Computed values

* a 6-atom In cluster on Ir(111), unreacted with the surface: GGA-PBEsol (remark: the same calculation in r2SCAN+rVV10 missed its lab check; a larger cell may hold a lower, longer shape) flat-lying to heaped or upright conversion energy 1.04 eV
* cluster of 4 Bi atoms on Al(111), no reaction with the surface: RPBE (remark: the same calculation in r2SCAN+rVV10 missed its lab check) flat-lying to heaped or upright conversion energy 0.54 eV
* cluster of 4 Sb atoms on Co(0001), no reaction with the surface: r²SCAN+rVV10 (remark: this method missed its lab check; a larger cell may hold a lower, longer shape) flat-lying to heaped or upright conversion energy 2.96 eV
* ruthenium cluster (5 atoms) on SiO2 (α-cristobalite, (101) surface, 4.9 NH2 per nm²), no reaction with the surface: GGA-PBEsol (remark: the same calculation in r2SCAN+rVV10 missed its lab check; may include a change of the surface itself; an atom lies within the surface; the surface is metastable, as it has a lower form; the flat form isn't level) flat-lying to heaped or upright conversion energy -2.39 eV
* cluster of 5 tin atoms on the tungsten (110) surface with half a monolayer of oxygen ordered (2×1) in threefold hollow sites, no reaction with the surface: GGA-PBEsol (remark: the same calculation in r2SCAN+rVV10 missed its lab check; the flat form isn't level) flat-lying to heaped or upright conversion energy 0.75 eV
* Re_5 cluster on the clean distorted cubic TaN(100) surface, no reaction with the surface: GGA-PBEsol (remark: the same calculation in r2SCAN+rVV10 missed its lab check; rests on an intact structure that is metastable against reacting with the surface; a soft, vacancy-free slab, unlike the real crystal; the flat form isn't level) flat-lying to heaped or upright conversion energy -0.99 eV
* a 5-atom Bi cluster on hydroxylated monoclinic HfO2(-111), with 2.3 terminal OH and 2.3 bridging OH per nm², unreacted with the surface: rev-vdW-DF2 (remark: the same calculation in r2SCAN+rVV10 missed its lab check; the flat form isn't level) flat-lying to heaped or upright conversion energy -1.35 eV